PBE run on In4Ga3As7 (P1), neutral point defect Ga_As (next to 1 Ga and 3 In), 28-atom cell, from the pure elements (remark: doubtful: it includes the strain energy of another functional's geometry) finished: formation energy E_f = 1.94 eV
PW91 run on GaAlN2 (P3m1), neutral point defect Vac_Al, 36-atom cell, from the pure elements (remark: doubtful: it includes the strain energy of another functional's geometry) finished: formation energy E_f = 9.19 eV
PET-OMat-S (machine-learned potential) run on GeSi2N4 (P21/m), neutral point defect Si_Ge, 28-atom cell, from the pure elements finished: formation energy E_f = -2.43 eV
PET-MAD-S 1.6 (machine-learned potential) run on In4GaAlP6 (P1), neutral point defect H_i, 36-atom cell, from the pure elements finished: formation energy E_f = 1.04 eV
SevenNet-l3i5 (machine-learned potential) run on NbWSe2Te2 (P3m1), neutral point defect Vac_W, 24-atom cell, from the pure elements (remark: doubtful: it includes the strain energy of another functional's geometry) finished: formation energy E_f = 2.35 eV
PBEsol run on HfSTe, neutral point defect Vac_Hf in a sheet, under +2.4% of biaxial strain in its plane, 36-atom cell, from the pure elements finished: formation energy E_f = 4.71 eV
r2SCAN run on β-MoB, neutral point defect Vac_B, 28-atom cell, Mo-rich (remark: doubtful: it includes the strain energy of another functional's geometry) finished: formation energy E_f = 0.00 eV
PBEsol run on Sc6CdIn (P-6m2), neutral point defect C_i, 24-atom cell, from the pure elements finished: formation energy E_f = -2.00 eV